DFT results

Calculations on trigonal AlIn5P4Sb2 (space group P3m1) with r2SCAN yield an atomic volume of 28 Å3/atom.
With SevenNet-0 (machine-learned potential), we obtain for orthorhombic SrBa2O3 (space group Immm) an atomic volume of 21 Å3/atom.